DFT results

r2SCAN+rVV10 predicts that the ligand transfer F* + TiCl4 → Cl* + TiFCl3, which hands Cl to a top Al atom (originally bonded to 6 F; already with 2 Cl in place of as many F) on α-AlF3(01-12) at its sixfold site (1.92 nm² cell) (remark: the ligand ends on another atom) has a Cl-Al distance in the product between the atoms that were meant to bond of 4.79 Å.